the product complex of the gas-phase ligand exchange Al(CH3CH(CH3)O)(CH3)2 + GeH4 → AlH(CH3)2 + GeH3OCH(CH3)2 (S = 0) was studied in ωB97X-D3(BJ), where its d(Ge–O) for the bond formed by the reaction equals 1.84 Å and its Mayer bond order of the new Ge–O bond made by the reaction equals 0.75. Within B3LYP-D4/C-PCM, the fourth transition state in the aqueous cleavage of the Ge-O bond of Ge(OH)-OGeOH (a cluster model of GeO) by HCl (3 further explicit waters, etchant at 1 mol/L, its parts already together, associative path; at this point: Ge-Cl forms and Ge-O breaks) is found to have a length of the Ge–O bond to the leaving group of 2.231 Å, an absolute value of the imaginary frequency of 52 cm-1, an interatomic distance r(Ge-Cl) for the developing bond of 2.733 Å and a ∠(incoming group···central atom–leaving group) of 158 °. the second transition state in the aqueous cleavage of the Ge-O bond of Ge(OH)3-OGe(OH)3 (a cluster model of GeO2) by HF (2 further explicit waters, etchant at 1 mol/L, associative path; at this point: H transfer) was studied in B3LYP-D4/C-PCM, where its length of the Ge–O bond to the leaving group equals 1.947 Å and its absolute value of the imaginary frequency equals 491 cm-1. TS3 (Ge(OH)<sub>3</sub>-OGe(OH)<sub>3</sub> + HF, Ge–O cleavage path, GeO<sub>2</sub> cluster model, aq.) (2 further explicit waters, etchant at 1 mol/L, associative path; at this point: Ge-O breaks) was studied in B3LYP-D4/C-PCM (remark: the vibrations don't confirm a saddle), where its length of the Ge–O bond to the leaving group equals 2.494 Å and its absolute value of the imaginary frequency equals 9 cm-1.